Simulation summary

Within PBEsol, interphase-boundary diffusion of O along coincidence-matched Rh(111)/β-Si3N4(0001) (matched at 25:3 surface cells, rotated by 30°, Si3N4 strained by 2% and 2%) (remark: the same calculation in r2SCAN missed its lab check; an idealized interface) is found to have an energy of O in the substitutional position above its ground-state configuration there of 0.00 eV.
Al(CH3)3F adsorbed on Al-terminated Al3Ta(110) precovered with 8.6 C per nm² (1.4 nm² cell) was studied in r²SCAN+rVV10//rev-vdW-DF2 (remark: the same calculation in rev-vdW-DF2 missed its lab check on clean surfaces; the surface itself rearranges; the layer rearranges into a lower form than its reference; the layer has a lower arrangement that the search missed; may include a further rebuilding of the surface), where its formation energy (reference phases: Al(s), CH4(g), HF(g), H2(g)) equals -2.06 eV.